formula & case & theory & mean transverse (lateral) stress at maximum normal stress, positive in tension [GPa] & shear stress on the boundary plane at the peak normal stress [GPa] \\
\hline
substitutional silicon impurity at the Σ5 (210)[001] symmetric tilt grain boundary in face-centered cubic copper & boundary decorated with one Si atom per 0.14 nm², elongated along its normal at 0 K with the cross-section held fixed, bicrystal cell of 30 sites, smallest width 3.6 Å, interboundary distance 12 Å & r²SCAN & 10.6 & 0.0 \\